Computed values

Q: What does revPBE give for a sheet of PbSnO2 (remark: doubtful)?
A: The valence band maximum below the vacuum level is 5.38 eV.

Task: estimate the hybrid DFT (HSE06) result for a sheet of molybdenum trisulphide (+0.5% biaxial strain in its plane).
Answer: valence band maximum below the vacuum level 6.61 eV

Q: What does r2SCAN+D3(BJ)-ATM give for a sheet of boron nitride?
A: The valence band maximum below the vacuum level is 6.04 eV.

Q: What does DFT-PBEsol give for a sheet of Zn2PCl (remark: doubtful)?
A: The valence band maximum below the vacuum level is 4.08 eV.

Q: What does DFT (r2SCAN) give for a sheet of indium zinc sulfide (remark: doubtful)?
A: The valence band maximum below the vacuum level is 4.15 eV.

Task: estimate the DFT-PBEsol result for a sheet of PbSiCS (remark: doubtful).
Answer: valence band maximum below the vacuum level 4.47 eV

Q: What does DFT-PBEsol give for a sheet of BiSbS3 (remark: doubtful)?
A: The valence band maximum below the vacuum level is 6.03 eV.

Q: What does DFT (LDA) give for a sheet of GeBiSbTe4 (remark: doubtful)?
A: The valence band maximum below the vacuum level is 5.47 eV.

Q: What does DFT (LDA) give for a sheet of stannous oxide (+1.5% uniaxial strain in its plane, at right angles to a shortest lattice vector)?
A: The valence band maximum below the vacuum level is 5.58 eV.

Q: What does HSE06@PBE give for a sheet of SnGeSeTe (+1% uniaxial strain along a shortest lattice vector) (remark: doubtful)?
A: The valence band maximum below the vacuum level is 4.93 eV.

Q: What does PBEsol+D3(BJ) give for a sheet of InGaTe2 (remark: doubtful)?
A: The valence band maximum below the vacuum level is 5.15 eV.

Q: What does SCAN give for a sheet of HfSn3S4Se4 (remark: doubtful)?
A: The valence band maximum below the vacuum level is 6.36 eV.

Task: estimate the HSEsol result for a sheet of germanium monosulfide.
Answer: valence band maximum below the vacuum level 4.90 eV

Task: estimate the DFT-PBEsol result for a sheet of CdBi2Te4 (on the lattice of MnBi2Te4).
Answer: valence band maximum below the vacuum level 5.06 eV

Task: estimate the RPBE result for a sheet of bismuthyl chloride.
Answer: valence band maximum below the vacuum level 7.56 eV

Q: What does DFT-PBE give for a sheet of gallium(II) telluride (on the lattice of GaSe)?
A: The valence band maximum below the vacuum level is 4.46 eV.

Task: estimate the MS2 result for a sheet of ScBiSe2Te (remark: doubtful).
Answer: valence band maximum below the vacuum level 4.93 eV

Q: What does PBE+D3(BJ) give for a sheet of InGaSe2 (+3% biaxial strain in its plane)?
A: The valence band maximum below the vacuum level is 5.51 eV.

Q: What does DFT-PBEsol give for a sheet of Sc2Sb2SeS2Te3?
A: The valence band maximum below the vacuum level is 5.42 eV.

Task: estimate the DFT (LDA) result for a sheet of In3GaSe3S (remark: doubtful).
Answer: valence band maximum below the vacuum level 6.19 eV

Task: estimate the HSE06@PBE result for a sheet of In2Ga4Se3S3 (remark: doubtful).
Answer: valence band maximum below the vacuum level 6.48 eV

Task: estimate the PBE0@PBE result for a sheet of bismuth trisulfide (-1% biaxial strain in its plane).
Answer: valence band maximum below the vacuum level 7.12 eV

Task: estimate the DFT-PBEsol result for a sheet of Sc2Ge2S5.
Answer: valence band maximum below the vacuum level 5.94 eV

Task: estimate the DFT-PBE result for a sheet of HfSnSSe3 (+3% biaxial strain in its plane) (remark: doubtful).
Answer: valence band maximum below the vacuum level 6.00 eV

Task: estimate the DFT-PBEsol result for a sheet of WMoS4 (-0.75% biaxial strain in its plane).
Answer: valence band maximum below the vacuum level 5.82 eV

Task: estimate the PBE0@PBE result for a sheet of Bi5SbSeTe8.
Answer: valence band maximum below the vacuum level 5.80 eV

Q: What does PBEsol+SOC give for a sheet of TeMoO6 (remark: doubtful)?
A: The valence band maximum below the vacuum level is 8.01 eV.

Q: What does HSEsol give for a sheet of As4Se4BrClI2?
A: The valence band maximum below the vacuum level is 5.88 eV.

Task: estimate the DFT-PBE result for a sheet of Sn4Se3STe4 (+2% biaxial strain in its plane) (remark: doubtful).
Answer: valence band maximum below the vacuum level 6.04 eV

Q: What does r2SCAN+SOC give for a sheet of WMoO6 (remark: doubtful)?
A: The valence band maximum below the vacuum level is 8.51 eV.

Task: estimate the BLYP result for a sheet of PbBr2 (+4.8% biaxial strain in its plane).
Answer: valence band maximum below the vacuum level 6.70 eV

Task: estimate the DFT-PBE result for a sheet of GeSSe (remark: doubtful).
Answer: valence band maximum below the vacuum level 5.80 eV